Calculated properties

| Formula | Functional | Result |
|---|---|---|
| cubic antiperovskite Ca3PN(110)/cubic Si(110) junction | r²SCAN+rVV10 with HSE06 band edges | ΔEv (Ca3PN relative to Si) 0.0758 eV; ΔEc (Ca3PN relative to Si) 0.578 eV |
| cubic GaN(110)/α-CdP2(100) junction | r²SCAN+rVV10 with HSE06 band edges | ΔEv (GaN relative to CdP2) -1.05 eV; ΔEc (GaN relative to CdP2) -0.164 eV |
| P4/nmm AgLaOS(001) on Fd-3m Ge(100) | r²SCAN+rVV10 with HSE06 band edges | ΔEv (AgLaOS relative to Ge) -1.25 eV; ΔEc (AgLaOS relative to Ge) 0.476 eV |
| tetragonal AgAuF4(112)/cubic Ge(111) junction | r²SCAN+rVV10 with HSE06 band edges | ΔEv (AgAuF4 relative to Ge) -1.82 eV; ΔEc (AgAuF4 relative to Ge) -0.192 eV |
| tetragonal CuAlS2(110)/cubic Si(100) junction, fit 3 | r²SCAN+rVV10 with HSE06 band edges | ΔEv (CuAlS2 relative to Si) -1.15 eV; ΔEc (CuAlS2 relative to Si) 0.873 eV |
| cubic CsPbF3(110)/tetragonal Ca4Sb2O(001) junction, fit 2 | r²SCAN+rVV10 with HSE06 band edges | ΔEv (CsPbF3 relative to Ca4Sb2O) -1.86 eV; ΔEc (CsPbF3 relative to Ca4Sb2O) -0.468 eV |
| Pnma BaCu2Se2(001) on F-43m ZnTe(110) | r²SCAN+rVV10 with HSE06 band edges | ΔEv (BaCu2Se2 relative to ZnTe) 0.446 eV; ΔEc (BaCu2Se2 relative to ZnTe) 0.102 eV |
| rock-salt KF(100)/cubic LiBr(100) junction | r²SCAN+rVV10 with HSE06 band edges | ΔEv (KF relative to LiBr) -2.42 eV; ΔEc (KF relative to LiBr) -0.155 eV |
| hexagonal MoTe2(0001)/cubic HfO2(111) junction | r²SCAN+rVV10 with HSE06 band edges | ΔEv (MoTe2 relative to HfO2) 2.21 eV; ΔEc (MoTe2 relative to HfO2) -2.01 eV |
| tetragonal InGaAs2(100) [zincblende (110)]/cubic ZrO2(110) junction | r²SCAN+rVV10 with HSE06 band edges | ΔEv (InGaAs2 relative to ZrO2) 2.71 eV; ΔEc (InGaAs2 relative to ZrO2) -1.72 eV |
| rhombohedral AlF3(10-11)/hexagonal BN(0001) junction | r²SCAN+rVV10 with HSE06 band edges | ΔEv (AlF3 relative to BN) -7.31 eV; ΔEc (AlF3 relative to BN) -2.08 eV |
| monoclinic Ba2Bi2O5(100)/wurtz-stannite Cu2ZnSiS4(010) junction | r²SCAN+rVV10 with HSE06 band edges | ΔEv (Ba2Bi2O5 relative to Cu2ZnSiS4) -0.776 eV; ΔEc (Ba2Bi2O5 relative to Cu2ZnSiS4) -0.747 eV |